crystal & space group & case & method & remark & result \\
\hline
GaZn2Zr & Fm-3m, no. 225 & - & HISS+SOC & - & density of states within about 0.2 eV of the Fermi energy 0.514 states/eV per atom; average Fermi velocity 7.039 10⁵ m/s \\
HfTaW4 & Cmmm, no. 65 & - & hybrid DFT (HSE06) & - & density of states within about 0.2 eV of the Fermi energy 0.509 states/eV per atom \\
GaIr2Pd & P4/mmm, no. 123 & in the Ir2NiGa lattice & DFT (PBEsol) & - & density of states within about 0.2 eV of the Fermi energy 0.643 states/eV per atom; average Fermi velocity 4.166 10⁵ m/s \\
Au2Si2Y & I4/mmm, no. 139 & - & HISS & - & density of states within about 0.2 eV of the Fermi energy 0.177 states/eV per atom \\
Pd2AuIn2 & P3m1 & - & WC & - & density of states within about 0.2 eV of the Fermi energy 0.394 states/eV per atom \\
Si3Ge & Fm-3m & - & HSE03 & doubtful: the k-mesh, or the interpolation on it, may be too coarse & density of states within about 0.2 eV of the Fermi energy 0.436 states/eV per atom; average Fermi velocity 16.17 10⁵ m/s \\
Ag2Rh5 & I4/mmm, no. 139 & - & AM05 & - & density of states within about 0.2 eV of the Fermi energy 1.185 states/eV per atom \\
Ge2Y3 & R-3m, no. 166 & - & HSEsol & - & density of states within about 0.2 eV of the Fermi energy 0.841 states/eV per atom \\
B2 CoGa & Pm-3m, no. 221 & - & DFT (r2SCAN) & - & density of states within about 0.2 eV of the Fermi energy 0.631 states/eV per atom; average Fermi velocity 2.635 10⁵ m/s; modulus of rigidity (Hill average) 82.92 GPa; VRH-averaged elastic modulus E 218.7 GPa; elastic stiffness c11 261.5 GPa; elastic stiffness c12 171.4 GPa \\
PtW & Pmma, no. 51 & in the TaPt lattice & DFT-LDA & - & density of states within about 0.2 eV of the Fermi energy 0.698 states/eV per atom; average Fermi velocity 3.892 10⁵ m/s \\
CuNbPtRu & Pmmm, no. 47 & - & DFT (r2SCAN) & - & density of states within about 0.2 eV of the Fermi energy 0.235 states/eV per atom; average Fermi velocity 5.104 10⁵ m/s \\
AsP2SeY4 & P2/m, no. 10 & -1.5% biaxial strain parallel to (001) & DFT (r2SCAN) & - & density of states within about 0.2 eV of the Fermi energy 0.204 states/eV per atom; strain energy 5.599 meV per atom; average in-plane normal stress (+ tensile, − compressive) -2.583 GPa \\